substrate-free film with 6 layers of cations cut parallel to (2̄01) from a theta-phase Al₂O₃ crystal (C2/m), indices based on a 11.8 × 2.9 × 5.6 Å unit cell, 2×1 supercell, coverage of 4 H₂O per 41 Å² on each side
functional: r²SCAN+rVV10
remark: this method missed its lab check
E_surf (mean of both faces, relative to the crystal and free H2O at 0 K): -0.8 J m-2
energy of adsorption on the initially bare film, per H₂O (negative when energetically favoured): -1.566 eV

Co (202̄3) surface (P6₃/mmc, #194), miscut from (101̄1), no reconstruction, short first interlayer spacing on the terrace, lowest-energy step-edge termination (PBEsol), minimum coordination number 7 at Co
functional: DFT-PBEsol
remark: not checked against measurements
E_surf: 3.0 J m-2
lab value: Co (Fm-3m): mean surface energy 1.95 J/m² (solid at melting point)

unsupported 8-cation-layer Hf₀.₅Zr₀.₅O₂ (101) slab cleaved from the centrosymmetric orthorhombic Pbcn phase, hkl relative to a 4.9 Å × 5.7 Å × 5.2 Å cell, alternating Hf and Zr cation planes, each surface covered with 2 H₂O per 41 Å² cell
functional: PBEsol on r²SCAN+rVV10 geometries
remark: the same calculation in r2SCAN+rVV10 missed its lab check; it may have no barrier to the lower form; only metastable
E_surf (mean of both faces, relative to the crystal and free H2O at 0 K): 0.2 J m-2

a free-standing (101) film of 8 cation layers cut from tetragonal (P42/nmc) HfO2, indexed on a 3.6 × 3.6 × 5.2 Å cell, with 4 H2O taken up on each face per 45 Å² cell
functional: r²SCAN on r²SCAN+rVV10 geometries
remark: the same calculation in r2SCAN+rVV10 missed its lab check; it may have no barrier to the lower form; only metastable
E_surf (mean of both faces, relative to the crystal and free H2O at 0 K): -0.3 J m-2
energy of adsorption on the initially bare film, per H₂O (negative when energetically favoured): -1.140 eV

c-CeO₂(111) (fluorite, Fm-3m, free-standing slab, 5 cation layers), 3 substitutional (NH)_O per 51 Å² of each surface
functional: PBEsol on r²SCAN+rVV10 geometries
remark: not checked against measurements
E_surf (mean of both faces, relative to the crystal and free NH3 and H2O at 0 K): 2.1 J m-2
energy relative to the bulk cubic (fluorite, Fm-3m) phase and free NH3 and H2O at 0 K: 654.0 meV per cation
energy of reaction of the bare film with NH₃ to release H₂O, per O replaced by NH (exothermic if negative): 1.303 eV

free-standing (101̄0)-cut membrane of corundum-structured Ga₂O₃ (R3̄c) comprising 10 cationic layers, indices for (a, b, c) = (5.0, 5.0, 13.4) Å, 3 HF(ads) per 67 Å² on each side
functional: PBEsol on r²SCAN+rVV10 geometries
remark: not checked against measurements
E_surf (mean of both faces, relative to the crystal and free HF at 0 K): 0.3 J m-2
energy above bulk β (C2/m) plus free HF at 0 K: 87.4 meV per cation
E(parent) − E(β, C2/m): 24.7 meV per cation
energy of adsorption on the initially bare film, per HF (negative when energetically favoured): -1.814 eV

unsupported orthorhombic TiO₂(110) film (α-PbO₂ type, Pbcn, 4 cation layers), indices for (a, b, c) = (4.5, 5.5, 4.9) Å, 2 H₂O(ads) per 35 Å² on each side
functional: PBEsol on r²SCAN+rVV10 geometries
remark: the same calculation in r2SCAN+rVV10 missed its lab check
E_surf (mean of both faces, relative to the crystal and free H2O at 0 K): -0.2 J m-2
energy of adsorption on the initially bare film, per H₂O (negative when energetically favoured): -1.368 eV